Computed values

transition-state theory on optB88-vdW//r2SCAN+rVV10 predicts that bis(cyclopentadienyl)cobalt adsorbed on a full inhibitor layer of acetic acid (bound by AcOH + OH* → C2H3O2* + H2O; 3.4 per nm²), less one molecule per cell, on amorphous SiO₂ surface with an OH density of 4.1 nm⁻² (1.45 nm² periodic slab, gas held at 10 Pa) (remark: not checked against measurements; one patch of a glass that a learned potential made; the slab has a lower form; with estimated vibrations) has a log10 of the equilibrium fractional coverage of the molecular (non-dissociated) precursor state at 250 °C, ignoring its reactions of -5.0. PBEsol gives the (11-24)[1-100] symmetric tilt grain boundary in hcp Re (remark: the same calculation in r2SCAN missed its lab check) a grain boundary energy of 1.820 J/m2. RPBE-D3//r2SCAN+rVV10 gives CF₃ adsorption on OH- and H-covered Si(100)-2×1, one OH and one H per dimer, all OH on the same side of the row (non-dissociative adsorption, θ = 0.85 nm⁻²) (remark: not checked against measurements; at best metastable, as a reacted form is lower in r2SCAN+rVV10; a bond of the surface opens) an electronic adsorption energy ΔE_ads, exothermic negative of -0.74 eV. rev-vdW-DF2 gives NH₂ on CoSi₂(110) with mixed Co/Si termination (cell cross-section 1.21 nm^2) a work function for an areal density of 0.8 adsorbates per nm² of 4.62 eV, a q_Bader per adsorbate (average, 0.8 nm⁻²) of -0.76 e, a work function for an areal density of 3.3 adsorbates per nm² of 3.63 eV, a q_Bader per adsorbate (average, 3.3 nm⁻²) of -0.66 e, a work function for an areal density of 4.9 adsorbates per nm² of 3.13 eV and a q_Bader per adsorbate (average, 4.9 nm⁻²) of -0.67 e. ωB97X-D3(BJ) predicts that gaseous IrCp(C2H4) (name: (cyclopentadienyl)(ethylene)iridium) has a net Hirshfeld charge on the Ir atom of 0.16 e, a Hirshfeld partial charge on the cyclopentadienyl (Cp) ligand of 0.03 e and a Hirshfeld charge on the C2H4 ligand of -0.19 e. r2SCAN+rVV10 predicts that one cesium adatom on free-standing graphene bearing a Stone-Wales defect (relaxed adsorption geometry) (remark: this method missed its lab check; the atom heals the defect) has an absolute out-of-plane displacement from the sheet mid-plane of 2.89 angstrom. CCSD(T)//PBE0-D3(BJ) gives the gas-phase reaction Mo(nPr)Cl5 → MoCl5 + nPr a bond dissociation enthalpy (BDE) at 298 K of 88.2 kJ mol⁻¹. r2SCAN gives phosphorus at the oxygen position in hafnia (HfO₂) in Pca2₁ (substitutional site 4a, first coordination shell 3 × Hf and 1 × O, average site-to-neighbour distance 2.21 Å) a number of unpaired electrons (q = +7) of 0.0, a number of unpaired electrons (q = +3) of 0.0, a number of unpaired electrons (q = +1) of 0.0, a number of unpaired electrons (q = 0) of 1, a number of unpaired electrons (q = -1) of 0.0 and a local magnetic moment on the P atom in charge state 0, within its PAW sphere of 0.35 μ_B. dielectric-dependent range-separated hybrid r2SCAN predicts that Cr_Mo+V_S defect complex in free-standing 2H-MoS₂ single layer (remark: such values missed their lab check) has an E(0/+) - E_VBM of 0.42 eV, an E_CBM - E(0/+) of 2.33 eV, an ε(+1/0) vs. vacuum of -6.24 eV, an E(-/0) - E_VBM of 1.53 eV, an E_CBM - E(-/0) of 1.22 eV and an ε(0/-1) vs. vacuum of -5.13 eV. a collision-limit estimate on ωB97M(2)//PBE0-D3(BJ) gives the gas-phase reaction PH2(SiH3) → PH2 + SiH3 (remark: not checked against measurements) a common logarithm of an upper bound on the high-pressure-limit rate constant in s⁻¹ at 200 °C of -15.4, a common logarithm of an upper bound on the high-pressure-limit rate constant in s⁻¹ at 300 °C of -9.7 and a common logarithm of an upper bound on the high-pressure-limit rate constant in s⁻¹ at 400 °C of -5.6. transition-state theory on HSE06-D3(BJ)//r2SCAN+rVV10 predicts that SiH2Cl2 adsorbed on amorphous Al₂O₃ surface with an OH density of 7.2 nm⁻² (1.11 nm² periodic slab, gas held at 10 Pa) (remark: not checked against measurements; includes a surface proton's move; one patch of a glass that a learned potential made; the slab has a lower form) has a log10 of the equilibrium fractional coverage of the molecular (non-dissociated) precursor state at 250 °C, ignoring its reactions of -2.6. detailed balance with unit sticking on r2SCAN+rVV10//rev-vdW-DF2 gives MoF₄(ads) on Mo(321) (remark: the same calculation in rev-vdW-DF2 missed its lab check on binding energies; some starts fell apart, so it may be short-lived) a log10 k_des (s⁻¹) at 200 °C of -38.8, a log10 k_des (s⁻¹) at 300 °C of -28.7 and a log10 k_des (s⁻¹) at 400 °C of -21.6. RPBE//rev-vdW-DF2 gives an adlayer of MoCp on Si-terminated hexagonal MoSi2(10-11) (1.07 nm² cell) (remark: not checked against measurements; the surface itself rearranges; may be far too high, as forms that rebuild the surface were set aside) an integral formation energy per adsorbate at 5.6 nm⁻², Mo(s)/CH₄(g)/H₂(g) references of 7.53 eV. r2SCAN ΔSCF on r2SCAN+rVV10 geometries predicts that a surface Ga atom (bonded to 5 O, and to N of the adsorbate; 1.7 Å below the adsorbate-free surface's top heavy atom) beside the adsorbed product of the step O-H* + Hf(NMe2)4 → O-Hf(NMe2)3* + HNMe2 on hydroxylated β-Ga₂O₃(010) surface with 5.8 terminal and 5.8 bridging OH groups per nm² (adsorbed at a surface density of 0.73 × 10¹⁴ per cm²) (remark: its lab check passed, but had no case like this; the product may have lower forms) has a ΔBE(Ga 2p3/2) vs. the substrate peak of -0.42 eV, an initial-state contribution to the Ga 2p3/2 core-level shift relative to the substrate peak of -0.29 eV and a Ga 2p3/2 final-state shift vs. the substrate line of -0.13 eV. r2SCAN with semicore states predicts that an O atom (bonded to 1 Ga and 3 Zn at 1.85 to 2.08 Å) in amorphous In-Ga-Zn oxide (In:Ga:Zn = 3:1:2) (defect-free, quenched sample 3) (remark: such values missed their lab check; a learned potential made the glass) has an oxygen-17 quadrupolar coupling C_Q of 2.02 MHz. HSE06 on r2SCAN geometries gives an In atom (bonded to 5 O; 3.20 Å from the defect) at interstitial H (charge -1; as H on metal; nearest metals Zn at 1.6 Å, Zn at 1.7 Å, Zn at 2.7 Å, Zn at 2.8 Å and In at 2.8 Å) in non-crystalline In-Zn oxide of metal composition In:Zn = 1:5 (remark: such values missed their lab check, which had only other elements; a learned potential made the glass; usually not the lowest form at this charge) a C_Q (e²qQ/h) of ¹¹⁵In of 67 MHz. r2SCAN-D4//PBE0-D3(BJ) gives gaseous Bi(NMe2) (remark: a ground state's spin is unsure) a broken-symmetry singlet–triplet energy difference, E(BS singlet) − E(triplet) of 15.4 kJ mol⁻¹. ωB97M-V//r2SCAN+rVV10 predicts that the etch reaction NiCl2(s) + 2 NH3(g) → NiCl2(NH3)2(g) of NiCl₂(s) in R-3m (remark: only r2SCAN+rVV10 has a lab check's verdict; another spin state is close in energy) has a total reaction energy per atom removed of 0.32 eV. a collision-limit estimate on r2SCAN-D4//PBE0-D3(BJ) with Lindemann falloff predicts that the gas-phase reaction MoI3 → MoI2 + I (remark: not checked against measurements) has a log k upper limit (base 10, k in s⁻¹) at 300 °C and 100 Pa N₂ of -10.2. HSE06 on r2SCAN geometries gives an O atom (neighbours Ga at 1.82 Å (which has 3 O), Ga at 1.83 Å (4 O), Zn at 1.96 Å (4 O); 3.1 Å from the defect) at an O vacancy (charge +1; the missing O was bonded to 2 Ga and 1 Zn; nearest metals Ga at 1.9 Å, Ga at 1.9 Å, Ga at 3.5 Å, Ga at 3.6 Å and Zn at 3.6 Å) in amorphous Ga-Zn oxide (Ga:Zn = 1:1) (remark: a learned potential made the glass; the structure isn't a minimum in HSE06; this form is never the stable one in HSE06) a s contribution to the local spin moment in the PAW sphere of 0.004 electrons and an atomic p spin population (PAW sphere) of 0.050 electrons. r2SCAN+rVV10 gives a self-supporting (001)-cut sheet of tetragonal anatase (I41/amd) TiO₂ made up of 6 layers of cations (2×2 supercell, 3 HF adsorbed on each surface per 57 Å² cell) (remark: not checked against measurements) an effective CN in cation plane 1, numbered from the surface inward and averaged over both faces of 5.2, an effective CN in cation plane 2, numbered from the surface inward and averaged over both faces of 5.9 and an effective CN in cation plane 3, numbered from the surface inward and averaged over both faces of 6.0. PBEsol predicts that the θ-CuAl₂/N/θ-CuAl₂ stack ((110) leads, Al-terminated bottom lead, Al₂-terminated top lead, 8.2 N atoms/nm²) (from bottom to top, no twist between close-packed directions) (remark: the same calculation in r2SCAN missed its lab check; an idealized interface; the parted faces rebuild; a lower structure may exist) has a work of separation along the weakest cleavage plane of 1.87 J/m2. ωB97M-V/SMD//B3LYP-D4 with 12 explicit outer waters and a learned potential's vibrations predicts that the aqueous conversion of [Fe(C3H3O4)(H2O)5]²⁺ (octahedral, sextet, ligand bound by 1 carboxyl O, protonated at carboxyl O) to [Fe(C3H3O4)(H2O)4]²⁺ (octahedral, sextet, ligand bound by 2 carboxyl O, protonated at carboxyl O) (balanced by liquid water; ligand, in any protonation state: malonate) (remark: not checked against measurements; unsure by about 10 kJ/mol) has a standard Gibbs free energy change at 25 °C of 6.0 kJ mol⁻¹. RPBE//rev-vdW-DF2 gives CCHC adsorbed on Ir(111) (remark: the same calculation in rev-vdW-DF2 missed its lab check) a ΔE_f [CH₄(g)/H₂(g) reference] of 4.81 eV.